Calculated properties

According to HISS, Lu2N (R-3m) (on the lattice of Y2N) has a calculated band gap of 0.00 eV.
According to HSE06 hybrid DFT, ordered Mg0.5Hg0.5Se (P21/m) has a calculated band gap of 1.30 eV.